HISS gives H_i near SiO2/4H-SiC on the polar (0001) and (0001̄) faces (model 3) (3.1 Å into the amorphous SiO2 from interface 1, the Si face, (0001), of 4H-SiC against SiO2, bonded to 1 O at charge +1, bonded to 1 Si at charge -1) (remark: one site in one model; a metastable level in HSE06; its rebonding leaves an atom further out short of a bond; the defect moves or rebonds away from this site; the same calculation in HSE06 missed its lab check) an E(0/-1) − EV in terms of the 4H-SiC valence band edge of 2.19 eV.